CuPt-ordered Ga2PAs (R3m), neutral Ga vacancy (next to 1 As and 3 P), 28-atom cell, from the pure elements by PET-OMAD-S+D3(BJ) (machine-learned potential) → formation enthalpy 3.9 eV
Mn2AlAs (P21) by SevenNet-0 (machine-learned potential) → formation energy from the elements -0.3 eV/atom
TaWN2 (P3m1), (11-20) surface, 7.6 Å film by GGA-PBEsol → density of electronic states g(E) within roughly 0.2 eV on either side of the Fermi level 0.447 states/eV per atom
ordered Sn0.5Ge0.25Si0.25 (R3m), Sb(Sn) defect (next to 1 Si and 3 Sn), 1 out of 14 by r²SCAN → ΔE_sub 0.1 eV
Bi3SbS2TeSe3 (Cm) by r2SCAN+D3(BJ) → volume per atom 29 A^3/atom
CoNiSi4 (100) (C2/m), 6.2 Å thin film by GGA-PBE → γ_surf 1.2 J/m^2
Na2LaLuS4 (C2/m), (010) surface, 6.1 Å film by GGA-PBE → electron affinity χ 2.6 eV
AgCu4Al5 (Cm), Ag(Cu)⁰ defect (next to 2 Ag, 7 Al and 3 Cu), 30-atom supercell by GGA-PBEsol → density of electronic states g(E) within roughly 0.4 eV on either side of the Fermi level 0.202 states/eV per atom
MgAg2 (001) (Cmcm), 7.1 Å thin film by GGA-PBEsol → γ_surf 0.9 J/m^2
ordered PtGe0.5Si0.5, film with its surfaces parallel to the (100) planes, slab thickness of about 7 Å, indexed in the ordered cell, Ge atoms nearest the surface replaced with Sn by GGA-PBEsol → density of electronic states g(E) within roughly 0.2 eV on either side of the Fermi level 0.366 states/eV per atom
Rb3TaO8 (I-42m), neutral O vacancy (site 1 of 2), 24-atom cell, from the pure elements by r²SCAN → formation enthalpy 0.0 eV
MoAsI (R3m), sheet, 1 layer by LDA (remark: doubtful: it includes the strain energy of another functional's geometry) → formation energy from the elements 0.1 eV/atom
ordered Cd0.75Zn0.25Te (P-43m), Se(Te) defect, 1 out of 16 by GGA-PBE → lattice parameter a 6.460 angstrom, mean dopant-site bond length (CN = 4) 2.668 angstrom, change in average atomic volume -1.214 %
IrPtNiAl3 (P4mm) by GGA-PBEsol → lattice parameter a 2.936 angstrom, c-axis length 9.157 angstrom
cadmium selenide, film with its surfaces parallel to the (10-10) planes, thickness of about 11 Å, with substitution of the outermost Se by S by HSE06 → computed band gap 2.2 eV
2H-vanadium disulfide, atomically thin sheet, 1-layer-thick film by PBE+D3(BJ) → cleaving energy 0.6 J/m^2